First-principles data

[GFN1-xTB (tight binding)] WMoS4 [P-6m2] (remark: doubtful: it relaxed to a cell whose proportions differ from the given one's by over 8%): atomic volume = 17.3 Å³ per atom
[PBEsol] SnBi [Cmce]: density of states within about 0.2 eV of the Fermi energy = 0.557 states/eV per atom
[PET-OMAD-S (machine-learned potential)] InGaN2 [P3m1], -0.5% uniaxial strain along [0001]: atomic volume = 13.4 Å³ per atom
[RPBE] TiW2NbO8 [Pmmm] (remark: doubtful: it includes the strain energy of another functional's geometry): ΔEf = -2.10 eV per atom
[MACE-MPA-0 (machine-learned potential)] PdNi2Si3 [P4mm], uniaxial [100] strain of +1%: total energy per atom referenced to zero strain = 0.215 meV atom⁻¹, uniaxial tensile stress (negative in compression) = 0.550 GPa
[PET-MAD-S 1.6 (machine-learned potential)] wurtzite InAs [P63mc]: minimum optical phonon frequency ω_min at the Γ point (imaginary modes negative) = 49.06 1/cm
[PBEsol] Sr2SnRuO6 [I4/m]: density of states within about 0.2 eV of the Fermi energy = 0.456 states/eV per atom, DOS spin polarization near EF = -99.43 %, max. atomic spin moment ms = 1.393 μB
[PBE+D3] In5GaAs2P4 [P1]: calculated band-gap energy = 0.44 eV